Simulation summary

We ran DFT-LDA on In4Al2B2Sb3As5 in Amm2 and found that its In2AlBSb4–In2AlBAs4 mixing energy (Pmm2 endmembers as reference) is 1.507 meV atom⁻¹.